Computed values

dissociative electron ionisation of isolated Sb(SH) (products: Sb, SH⁺, 2 e⁻)
functional: r2SCAN-D4//ωB97X-D3(BJ)
remark: not checked against measurements
0 K thermochemical limit for the reaction: 12.81 eV

a-InGaZnO₄ (cooling rate 3 K/ps), Ga atom (bonded to 5 O at 1.86 to 1.98 Å), no defects, quench #3
functional: r2SCAN with semicore states
remark: such values missed their lab check; a learned potential made the glass
⁷¹Ga quadrupolar coupling constant C_Q: 19.5 MHz

GaMe3 adsorbed on fluorinated anatase TiO2(101), with 5.2 terminal F and 5.2 bridging F per nm², coverage 0.86 × 10¹⁴ cm⁻², molecular state
functional: r2SCAN+rVV10
remark: not checked against measurements; the gap nearly closes, so it's sensitive to the cell and method
E_ads (negative for stable adsorption): -0.50 eV

monoclinic hafnia, As on the Hf site, total spin moment of 0 μB in the +1 charge state and 1 μB in the 0 charge state
functional: DD-r2SCAN
remark: one charge is never the lowest (negative U); the host also self-traps holes; such values missed their lab check
vertical transition energy for radiative hole capture, initial charge state 0: 1.04 eV
Franck-Condon photoionization energy for hole release from charge +1: 5.62 eV

gas-phase reaction Si(CH3)3(N(CH3)2) + Si(OH)(NH2)3 → Si(CH3)3(OSi(NH2)3) + HN(CH3)2, second reactant: a molecular model of a silanol on nitride; surface modeled: silicon nitride
functional: PBE0-D3(BJ)//ωB97X-D3(BJ)
remark: not checked against measurements
activation enthalpy at 298 K relative to the separated reactants on the singlet surface: 50.5 kJ/mol

phenol adsorbed on bare CoSi2(111), ending in a Si-Co-Si trilayer, coverage 0.91 × 10¹⁴ cm⁻², molecular state
functional: r2SCAN+rVV10
net atoms-in-molecules (Bader) charge on the adsorbate: -1.14 e
ΔΦ: -0.68 eV

pristine RuAl (110) facet, surface Al atom (bonded to 6 Ru and 2 Al, and to F of the adsorbate; level with the adsorbate-free surface's top heavy atom; one of 2 alike) beside reacted NF3 (split into N (on Al and Ru) and 3 × F (on Al and Ru)), coverage 1.00 × 10¹⁴ cm⁻²
functional: PBEsol ΔSCF on r2SCAN+rVV10 geometries
remark: its lab check passed, but had no case like this; other products may be lower
aluminum 2p3/2 core-electron binding energy shift (ΔCEBE) from the same level in the substrate: 0.62 eV

amorphous In-Zn oxide (In:Zn = 1:2), Zn atom (neighbours O at 1.95, 2.00, 2.04 and 2.10 Å; nearest metal Zn at 2.79 Å; 2.59 Å from the defect) at interstitial H (charge +1; as a hydroxyl; nearest metals Zn at 2.4 Å, Zn at 2.6 Å, Zn at 2.6 Å, Zn at 2.6 Å and Zn at 2.7 Å)
functional: HSE06 on r2SCAN geometries
remark: such values missed their lab check; a learned potential made the glass; the structure isn't a minimum in HSE06; the sign means little, as η is near 1
⁶⁷Zn quadrupole coupling constant (C_Q): 18.8 MHz
ηQ: 0.95

gas-phase reaction TiCl(OH)3 → Ti(OH)3 + Cl
functional: a collision-limit estimate on PBE0-D3(BJ)
remark: not checked against measurements
log10 k∞ (s⁻¹), upper bound, 200 °C: -28.0
log10 k∞ (s⁻¹), upper bound, 300 °C: -20.2
log10 k∞ (s⁻¹), upper bound, 400 °C: -14.7

GaRhY in No. 62, at the r2SCAN equilibrium geometry, lattice constants ordered b < a < c
functional: LAK
ρ₀λ product along a (constant mean free path approximation): 15.4 ×10⁻¹⁶ Ω m²
ρ₀λ product along b (constant mean free path approximation): 9.62 ×10⁻¹⁶ Ω m²
c-axis ρ₀λ figure of merit in the constant-mean-free-path approximation: 52.5 ×10⁻¹⁶ Ω m²
ρλ (constant λ, from direction-averaged σ): 16.0 ×10⁻¹⁶ Ω m²

Ru(0001), with a quarter layer of O in hcp hollows (2×2), surface Ru atom (bonded to H and 9 Ru; 1.2 Å below the adsorbate-free surface's top heavy atom) beside the adsorbed product of the step H2O → OH* + H* (H2O dissociates at a bond to H), coverage 0.99 per nm²
functional: RPBE ΔSCF on r2SCAN+rVV10 geometries
remark: the product may have lower forms
Ru 3d5/2 core-level binding energy (CLBE, Fermi-level reference, aligned to one measured peak): 279.55 eV
ruthenium 3d5/2 core-electron binding energy shift (ΔCEBE) from the same level in the substrate: -0.45 eV

bare β-Si₃N₄ (0001) surface, surface Si atom (bonded to 3 N, and to N of the adsorbate; 0.3 Å below the adsorbate-free surface's top heavy atom) beside intact adsorbed aniline, coverage 0.67 × 10¹⁴ cm⁻²
functional: r2SCAN ΔSCF on r2SCAN+rVV10 geometries
remark: its lab check passed, but had no case like this; the surface is metastable, as it has a lower form
Si 2p3/2 core-electron binding energy (CEBE) from the adsorbate-free substrate's vacuum level on a scale anchored to one measured line: 106.93 eV
silicon 2p3/2 core-electron binding energy shift (ΔCEBE) from the same level in the substrate: 0.12 eV
initial-state component of the Si 2p3/2 binding energy shift with respect to the substrate line: 0.09 eV
screening component of the substrate-referenced silicon 2p3/2 binding-energy shift: 0.03 eV

methyl-terminated amorphous SiO₂ with residual OH (2.8 Si-CH₃ and 1.4 OH per nm²), a model of SiOCH, reaction O-H* + Ta(NMe2)5 → O-Ta(NMe2)4* + HNMe2 (Ta(NMe2)5 = pentakis(dimethylamido)tantalum) at a full inhibitor layer of acetic acid (bound by AcOH + OH* → C2H3O2* + H2O; 0.7 per nm²), 1.45 nm² surface unit cell
functional: optB88-vdW//r2SCAN+rVV10
remark: not checked against measurements; one patch of a glass that a learned potential made; the slab may have a lower form
transition-state energy relative to the separated reactants: -0.05 eV
activation energy Ea referenced to the adsorbed state: 0.88 eV
increase in TS energy caused by the inhibitor, relative to the uninhibited surface, each at its best site: 1.11 eV
reaction energy to the adsorbed products, relative to the separated reactants: -1.29 eV
reaction energy from the separated reactants to the separated products: -1.01 eV

CH₂CNH* dissociation to CH₂CN* + H* on the NiSi(111) surface exposing both Ni and Si
functional: optB88-vdW//rev-vdW-DF2
remark: the same calculation in rev-vdW-DF2 missed its lab check; the surface itself rearranges
intrinsic activation energy of the surface step, from the adsorbed reactant: 1.44 eV
energy of the activated complex relative to the reactant in the gas phase: -1.17 eV

the reactant complex of the gas-phase reaction MoO2Br2 + cyclo[NHSiH2NHSiH2] → MoO2(NHSiH2NHSiH2Br)Br, singlet; second reactant: a molecular model of a silazane ring of two Si; surface modeled: silicon nitride
functional: ωB97X-D3(BJ)
Si–Br distance (bond formed in the reaction): 3.36 Å
Mayer bond order (MBO) of the Si–Br bond created during the reaction: 0.05

gaseous TaCl4(dmp), name: tetrachloro(3-dimethylaminopropyl)tantalum
functional: ωB97M-V without VV10//ωB97X-D3(BJ)
μ_tot: 5.05 D

clean (111) surface of copper, reaction Hf(NMe2)4 → Hf(NMe2)3* + NMe2* (Hf(NMe2)4 = tetrakis(dimethylamido)hafnium) at a full inhibitor layer of pyrrole (bound by pyrrole → C4H4N* + ½ H2; 4.0 per nm²), at a gas pressure of 10 Pa, in a 1.48 nm² simulation cell
functional: transition-state theory on rev-vdW-DF2//r2SCAN+rVV10
remark: not checked against measurements; the inhibitors move aside, over an unknown barrier; the product can fall back, so it assumes a further step that takes 1 s; with estimated vibrations
lg(r_net / s⁻¹) per site, competing pathways excluded, T = 150 °C: -12.0
lg(r_net / s⁻¹) per site, competing pathways excluded, T = 250 °C: -13.2
lg(r_net / s⁻¹) per site, competing pathways excluded, T = 350 °C: -14.0

the reaction Si2H6* + F* → SiH3SiH2* + HF* on Si-terminated PtSi(011) (axes b < a < c)
functional: rev-vdW-DF2
remark: this method missed its lab check; only an estimate, as no saddle converged
reaction barrier referenced to the separately adsorbed reactants: 1.12 eV

amorphous In-Ga-Zn oxide (In:Ga:Zn = 1:1:4), Zn atom (bonded to 5 O; to 4 O without the defect; 3.84 Å from the defect) at an O vacancy (charge 0; the missing O was bonded to 1 In, 1 Ga and 1 Zn; nearest metals Ga at 1.4 Å, Zn at 1.5 Å, In at 2.8 Å, Ga at 3.3 Å and Zn at 3.5 Å)
functional: LAK on r2SCAN geometries
remark: such values missed their lab check; a learned potential made the glass
⁶⁷Zn quadrupole coupling constant (C_Q): 15.6 MHz

In₂O₃:W (Ia-3, [W] = 9.5×10²⁰ cm⁻³, 3.12% of In sites), charge-neutral periodic doping, site bonded to 6 oxygen atoms, cell fixed to the undoped r2SCAN lattice, dopant site symmetry 2, no spin-orbit interaction
functional: HSE06 on r2SCAN geometries
remark: not checked against measurements; another form is close in energy, and other methods may prefer it
penetration of the Fermi level into the conduction band: 1.203 eV

niobium metal (Nb) in No. 229, freestanding 0.5 nm thick membrane with (100) surface orientation, made, [011] transport, 3 ML slab, 300 K
functional: r2SCAN
remark: not checked against measurements
G_ball/W: 7.60 G₀/nm
area-specific ballistic conductance G_bal/A: 1.18 ×10¹⁵ S/m²
specific ballistic conductance (G/A) divided by its bulk value: 0.641
σ/σ_bulk in the constant relaxation time approximation with τ = τ_bulk: 0.584

aqueous conversion of [Cu(NH3)(H2O)2]⁺ (distorted T-shaped, singlet) to [Cu(NH3)(H2O)]⁺ (linear, singlet), stoichiometry completed with H₂O(l)
functional: PBE0-D3(BJ)/SMD//B3LYP-D4 with no outer waters
remark: not checked against measurements
standard Gibbs free energy change at 25 °C: -3.7 kJ/mol

gaseous La(vinyl)Cl2, name: dichloro(vinyl)lanthanum
functional: binary-encounter-Bethe (BEB) theory on Hartree-Fock orbitals with an ωB97M-V threshold
remark: not checked against measurements; Hartree-Fock's electronic state may differ from DFT's
maximum total ionisation cross section by electron impact: 16.2 Å²
electron energy E_max at peak ionization cross section: 69 eV

isolated slab with 5 metal-atom layers built from bulk P21/c ZrO₂ in the (110) orientation, unpassivated
functional: one-shot HSE06 on r2SCAN+rVV10 orbitals and geometries
remark: not checked against measurements; the k-mesh can miss a band edge
E_vac − E_VBM at the surface with the higher E_vac: 6.41 eV
ionization energy (IE) on the side with the lower vacuum energy: 6.38 eV
electron affinity of the surface with the higher vacuum level: 1.48 eV
lower-vacuum-level-side electron affinity: 1.45 eV
theoretical band gap (counting any surface states): 4.93 eV